First-principles data

IrRu7 [Fm-3m] by optB86b-vdW => volume 14 Å³/atom
ordered Ta0.25Nb0.75C [Pm-3m] by r2SCAN meta-GGA (remark: without LO-TO splitting) => highest zone-center phonon 588 cm-1
Ta3In [P4/mmm] by PET-MAD-S 1.6 (machine-learned potential) => lowest optical phonon at the zone centre (negative if imaginary) 109.8 cm⁻¹
SrZrO2Se [P4mm] by DFT (PBEsol) => lowest optical phonon at the zone centre (negative if imaginary) 111.5 cm⁻¹, mean electronic relative permittivity 5.281, long-wavelength refractive index (mean over directions) 2.298, birefringence (extraordinary less ordinary index) 0.219
BaSrTeBr2 [P2/m] by PBEsol+D3(BJ) => electron effective mass 0.52 m_e
Ba2Sr2P2O [I4/mmm], (001) in-plane biaxial strain of -1% by evGW0@r²SCAN => theoretical band gap 1.4 eV
RuTeF [P3m1] by r²SCAN-L => magnetic moment 0.3 μB/atom
ordered Cs0.5K0.5AlPb [P4mm], at the lattice parameters of CsKIn2Pb2 by SevenNet-0 (machine-learned potential) (remark: without LO-TO splitting) => highest zone-center phonon 189 cm-1
CuAl5 [Pmmm] by DFT-LDA => density of states within about 0.2 eV of the Fermi level 0.344 states/eV per atom
Ti4IrAg [P4/mmm] by DFT (PBEsol) (remark: without LO-TO splitting) => highest zone-center phonon 343 cm-1
HfZrCuZn [P4mm], on the lattice of HfZrPdZn by DFT (PBEsol) => density of states within about 0.2 eV of the Fermi level 1.151 states/eV per atom, mean Fermi velocity 2.107 10⁵ m/s, Drude plasma energy (mean over directions) 3.580 eV, Drude plasma energy (in the basal plane) 3.761 eV, Drude plasma energy (along c) 3.185 eV, resistivity times mean free path, ρλ (mean over directions) 11.91 10⁻¹⁶ Ω m²
Ta2W2Nb [C2/m] by PET-MAD-S 1.6 (machine-learned potential) => formation energy 0.0 eV/atom
CaCdBr2 [R-3m] by PET-OMat-S (machine-learned potential) (remark: doubtful: it relaxed to a cell whose proportions differ from the given one's by over 8%) => lowest optical phonon at the zone centre (negative if imaginary) 13.76 cm⁻¹
V2CuGa [Pmmm] by r2SCAN meta-GGA => formation energy -0.1 eV/atom
PoGa2S4 [I4/m] by DFT-LDA => elastic constant C13 13.45 GPa, elastic constant C33 104.3 GPa, elastic constant C44 18.84 GPa, Poisson's ratio (Hill average) 0.165, longitudinal speed of sound in a polycrystal 3.379 km/s, transverse speed of sound in a polycrystal 2.141 km/s
Cu2InGaS4 [I-4] by HSE06 hybrid DFT => volume 20 Å³/atom
Sc2In2YN5 [C2/m] by PET-OMat-S (machine-learned potential) => shear modulus (Hill average) 96.06 GPa, Young's modulus (Hill average) 241.4 GPa, Poisson's ratio (Hill average) 0.257, longitudinal speed of sound in a polycrystal 6.864 km/s, transverse speed of sound in a polycrystal 3.928 km/s, elastic Debye temperature 556.0 K
BaZnAl3 [I4mm] by HSE06 hybrid DFT => formation energy -0.3 eV/atom
SrAgIn [Imm2] by r2SCAN meta-GGA => resistivity at 300 K 35 μΩ cm
1T-hafnium disulphide [P-3m1], under an applied pressure of 2 GPa by r²SCAN+rVV10 => theoretical smallest direct gap 2.099 eV
Sr2AgCu [R3m] by MACE-MPA-0 (machine-learned potential) => elastic constant C44 7.84 GPa, Poisson's ratio (Hill average) 0.281, longitudinal speed of sound in a polycrystal 2.812 km/s, transverse speed of sound in a polycrystal 1.551 km/s, elastic Debye temperature 156.9 K
LaBiAl2O6 [R3] by DFT (PBEsol) (remark: doubtful: two programs disagree under PBEsol) => birefringence (extraordinary less ordinary index) -0.036
SrSn2Te3 [P-3m1] by rev-vdW-DF2 => elastic Debye temperature 212.6 K
ScCdNi4 [F-43m] by HSE06 hybrid DFT => volume 13 Å³/atom